Calculated properties

Crystal  Symmetry  System  Functional  Remark  Result
CaY2SnO6  R3  +1.5% biaxial strain in the (10-10) plane  HSE06 hybrid DFT  -  computed min. direct gap 5.371 eV; energy difference ΔE with respect to the unstrained lattice 4.160 meV/atom; average in-plane stress (σ$_{xx}$ + σ$_{yy}$)/2 (tensile > 0) 3.182 GPa
GeSi$_5$C$_6$  C222  -  PET-OMAD-S (machine-learned potential)  -  atomic volume 10.6 Å3/atom
Cs$_5$F$_4$I  C2/m  -  r²SCAN+D4  -  ε$_s$ 7.7
Ga$_2$CS  I$\bar{4}$2d  -1.2% biaxial strain in the (100) plane  r2SCAN meta-GGA  doubtful: two programs disagree under PBEsol  atomic volume 15.6 Å3/atom